Calculations on Mg on Hf's site (2.9 Å into the monoclinic HfO2(001) from the electrode's outer plane; nearest its centre are Mg at 0.0 Å, O at 1.9 Å and O at 2.0 Å) in a stack of monoclinic HfO2(001) between Ti3AlC(001) electrodes with PBEsol on r²SCAN geometries (remark: atoms' shifts narrowly missed their lab check; one small model of the interface; the stack's own moments are left out) yield an initial-state Ti 2p binding-energy shift caused by the defect (one atom 3.6 Å from the defect's centre) of 0.05 eV, an initial-state Hf 4f binding-energy shift caused by the defect (one atom 3.7 Å from the defect's centre) of -0.22 eV and an initial-state O 1s binding-energy shift caused by the defect (one atom 3.8 Å from the defect's centre) of -0.17 eV.
Calculations on C on N's site (1.1 Å into the electrode from the electrode's outer plane that the polarization points towards; nearest its centre are C at 0.0 Å, Ti at 2.1 Å and Ti at 2.1 Å) in a stack of o-phase Hf0.5Zr0.5O2 MIM stack (TiN(111) electrodes, O excess of 5.6 atoms nm⁻²) with PBEsol on r²SCAN geometries (remark: atoms' shifts narrowly missed their lab check; one small model of the interface; the oxide has a head-to-head domain wall) yield an initial-state Ti 2p binding-energy shift caused by the defect (mean over 3 atoms 2.1 Å from the defect's centre, the lower in value of 2 sorts there) of -0.15 eV, an initial-state Ti 2p binding-energy shift caused by the defect (mean over 3 atoms 2.1 Å from the defect's centre, the higher in value of 2 sorts there) of -0.10 eV, an initial-state O 1s binding-energy shift caused by the defect (one atom 2.9 Å from the defect's centre) of 0.00 eV, an initial-state N 1s binding-energy shift caused by the defect (mean over 5 atoms 3.0 Å from the defect's centre, the lower in value of 2 sorts there) of -0.06 eV, an initial-state N 1s binding-energy shift caused by the defect (mean over 3 atoms 3.0 Å from the defect's centre, the higher in value of 2 sorts there) of -0.02 eV and an initial-state O 1s binding-energy shift caused by the defect (one atom 3.0 Å from the defect's centre) of -0.02 eV.